When V₂Al (No. 63) is calculated with TM, the reflectance at 589 nm is 54.91 %, the refractive index at 589 nm is 3.398, the extinction coefficient at 589 nm is 3.286, the refractive index at 193 nm is 1.621 and the extinction coefficient at 193 nm is 2.120.

We ran r2SCAN+SOC on Zr₃GaC (No. 221) and found that its density of states within about 0.2 eV of the Fermi level is 0.433 states/eV per atom.